Simulation summary

crystal  symmetry  theory  result
ClBr  P2₁/c  HSE06+D3(BJ)  theoretical Eg (direct) 2.683 eV
GeAs4STe6  P-3m1  r²SCAN+rVV10  E_f -0.02 eV per atom